[PBE+D3(BJ)] CdPbI4 (No. 166): lattice parameter a = 4.367 Å, unit cell dimension c = 41.89 Å, density = 5.958 g/cc, mean nearest-neighbour distance = 3.122 Å
[PBE] ordered PbS0.5Se0.5 (No. 166), ε_[1-100] = -0.5%, uniaxial: lattice parameter a = 4.306 Å, unit cell dimension c = 21.21 Å, density = 7.658 g/cc, mean nearest-neighbour distance = 3.032 Å, shortest Pb nearest-neighbour distance = 3.012 Å, longest Pb–neighbour distance in the first coordination sphere = 3.094 Å
[LDA] Mg3S2Se (P-3m1), +1% biaxial strain in the (11-20) plane: lattice parameter a = 3.715 Å, unit cell dimension c = 9.135 Å, density = 3.311 g/cc, mean nearest-neighbour distance = 2.605 Å, shortest Se nearest-neighbour distance = 2.667 Å, longest Se–neighbour distance in the first coordination sphere = 2.682 Å
[PBE] NiFeB2 (No. 31), biaxially strained by +1.2% in the (001) plane: lattice parameter a = 3.109 Å, cell parameter along the b axis = 5.263 Å, unit cell dimension c = 3.926 Å, density = 7.039 g/cc, mean nearest-neighbour distance = 1.969 Å, shortest Fe nearest-neighbour distance = 2.042 Å
[PBE] K2TaNbO6 (P4mm), +2% biaxial strain in the (001) plane: lattice parameter a = 4.092 Å, unit cell dimension c = 8.062 Å, density = 5.512 g/cc, mean nearest-neighbour distance = 2.152 Å, shortest Nb nearest-neighbour distance = 1.909 Å, longest Nb–neighbour distance in the first coordination sphere = 2.118 Å
[PBEsol] Ca2MnNiO6 (P4/mmm): lattice parameter a = 3.731 Å, unit cell dimension c = 7.307 Å, density = 4.732 g/cc, mean nearest-neighbour distance = 1.984 Å
[PBEsol] W2MoSi6 (C222): lattice parameter a = 4.576 Å, cell parameter along the b axis = 7.933 Å, unit cell dimension c = 6.594 Å, density = 8.771 g/cc, mean nearest-neighbour distance = 2.556 Å, shortest Mo nearest-neighbour distance = 2.564 Å
[rev-vdW-DF2] MoTeO6 (No. 31): lattice parameter a = 3.779 Å, cell parameter along the b axis = 13.53 Å, unit cell dimension c = 3.808 Å, density = 5.451 g/cc, mean nearest-neighbour distance = 1.843 Å, shortest O nearest-neighbour distance = 1.686 Å
[PBEsol] ordered Ga0.75Al0.25N (No. 156): lattice parameter a = 3.164 Å, unit cell dimension c = 10.28 Å, density = 5.444 g/cc, mean nearest-neighbour distance = 1.924 Å, shortest Ga nearest-neighbour distance = 1.936 Å, longest Ga–neighbour distance in the first coordination sphere = 1.959 Å
[PBEsol] ordered Sn0.25Ge0.75 (No. 156), biaxially strained by -0.8% in the (0001) plane: lattice parameter a = 4.121 Å, unit cell dimension c = 6.896 Å, density = 5.511 g/cc, mean nearest-neighbour distance = 2.505 Å, shortest Sn nearest-neighbour distance = 2.579 Å, longest Sn–neighbour distance in the first coordination sphere = 2.648 Å
[r2SCAN] BiSbSeTe2, 2D form: lattice parameter a = 4.263 Å, mean nearest-neighbour distance = 3.020 Å, separation of the outermost nuclei along the surface normal = 7.152 Å
[PBEsol] LiSbZr2Se6 (Pmm2), at 2 GPa: lattice parameter a = 5.063 Å, cell parameter along the b axis = 10.24 Å, unit cell dimension c = 5.227 Å, density = 4.809 g/cc, mean nearest-neighbour distance = 2.564 Å, average Sb-site bond length (4 nearest neighbors) = 2.733 Å